First-principles data

formula, system, theory, remark, +3/+2 trap level above the In0.5Ga0.5As valence band edge [eV], conduction band minimum of In0.5Ga0.5As minus the (+3/+2) charge transition level [eV], +3/+2 CTL referenced to the VBM of amorphous Al2O3 [eV], "thermodynamic transition level (+3/+2), energy below the conduction band minimum of amorphous Al2O3 [eV]"
As vacancy near the interface of Al2O3 on an As-terminated In0.5Ga0.5As(001) surface, "9.7 Å deep in In0.5Ga0.5As, measured from interface 1 (upper As-terminated (001) face of In0.5Ga0.5As against Al2O3), 2 Ga + 2 In neighbours", HSE06, one site in one model; a metastable level; this method missed its lab check, 0.02, 0.50, 4.08, 1.36